DFT results

| Compound | Symmetry | System | Method | Remark | Result |
|---|---|---|---|---|---|
| Ga2SeS | - | free-standing 2D crystal | HSE06 | doubtful | ionization potential 6.72 eV |
| V2AlC MAX phase | P63/mmc | - | LDA | - | DOS near E_F (about ±0.4 eV) 0.550 states/eV per atom |